Calculated properties

ordered Rb0.5Na0.5MgBi (P4mm) by DFT (PBEsol) (remark: doubtful: the gap is so narrow that the bands may be inverted) → hole eff. mass (directional harmonic avg.) 0.409 mₑ